First-principles data

Crystal	Symmetry	Case	Functional	Remark	Quadrupole coupling constant e²qQ/h of ⁷⁵As [MHz]	Asymmetry parameter η
zinc-blende GaAs	#216	Se_As–O_As pair, charge +1, spin 1/2, about Cs symmetry, nucleus: As with 4 Ga at 2.45 to 2.46 Å, 6.22 Å from the atom with the most spin, mean of 2 alike	HSE	this charge is never the stable one; rough, as it's sensitive to the k-mesh	-6.00	0.40